Calculated properties

orthorhombic V$_3$GaC (space group Cmcm) by r2SCAN → spread of the superconducting gap over the Fermi surface in r2SCAN, with any correction for spin-orbit coupling 96 %, London penetration depth without defects in r2SCAN, with any correction for spin-orbit coupling 89 nm, coherence length without defects in r2SCAN, with any correction for spin-orbit coupling 126 nm, product of λ and the phonons' mean square energy in r2SCAN, with any correction for spin-orbit coupling 445 meV², logarithmic mean energy of the phonons that couple 22.2 meV